{"formula": "Heusler ZrAu2In", "sg": "#225", "xc": "WC", "remark": "without LO-TO splitting", "highest zone-center phonon frequency [cm-1]": 143}
{"formula": "ScAgSeTe", "sg": "#166", "xc": "HSE06", "formation energy [eV/atom]": -1.07}